When the gas-phase dissociative electron attachment e⁻ + SiF2Br2 → SiFBr2⁻ + F is calculated with PBE0-D3(BJ)//ωB97X-D3(BJ) (remark: not checked against measurements), the thermochemical threshold at 0 K is 3.49 eV.
When the gas-phase electron-impact dissociative ionization e + Ga(O2CH)3 → Ga(O2CH)2⁺ + O2CH + 2e is calculated with B2GP-PLYP-D3(BJ)//ωB97X-D3(BJ) (remark: not checked against measurements), the thermochemical threshold at 0 K is 11.87 eV.